{"compound": "CO adsorbed on the clean Au(111) surface", "system": "molecular adsorption, coverage 0.86 nm⁻²", "method": "RPBE", "remark": "the real surface's reconstruction is left out", "shortest bond from adsorbate C to surface Au [Å]": 2.03}